Simulation summary

Task: estimate the r2SCAN+rVV10 result for the (210) surface plane of PtBaP (P2_13, No. 198).
Answer: surface formation energy 0.91 J/m^2

Q: What does DFT (PBE) give for the H–Si–Si(O)–OH surface dimer under +1.5% strain?
A: The steric and strain contribution to the energy is 0.67 eV per dimer and the IE is 5.08 eV.

Task: estimate the PBEsol interface line-up with HSE06 oxide band edges result for the MoC/HfO2 (2.2 nm)/SiO2 (1 nm) gate stack with 2 Y in the cap plane and 3 Ta plus 1 Ti in the contact plane.
Answer: effective WF 4.37 eV

Task: estimate the DFT (r2SCAN) result for ZrAl3-type TlPd3.
Answer: magnetization M 0.00 μB per atom

Q: What does HSE06+D3 give for BaPbB2O6 (R-3, No. 148)?
A: The V/N is 13.3 Å³ per atom.

Task: estimate the r2SCAN+rVV10 result for In2Ba3O5Cl2 (I4/mmm, No. 139).
Answer: ρ 5.88 g cm⁻³, decomposition energy (negative if stable) -8 meV per atom and crystal binding energy relative to isolated atoms 5.00 eV atom⁻¹

Task: estimate the r2SCAN+rVV10 result for TiCrO5 (Cmc2_1, No. 36).
Answer: ρ 2.85 g cm⁻³, decomposition energy (negative if stable) 6 meV per atom and crystal binding energy relative to isolated atoms 5.69 eV atom⁻¹

Task: estimate the DFT (r2SCAN) result for the (21-30) surface plane of GaPt (P6_3/mmc, No. 194).
Answer: work function 4.50 eV